Simulation summary

Within HSEsol, RbSrSb(100) in P4/nmm, No. 129 (8.4 Å film) is found to have an ionization potential of 3.56 eV.

The (010) surface of Au4CuGa in Cmmm (16.3 Å film) was studied in HSE06, where its theoretical band gap equals 0.00 eV.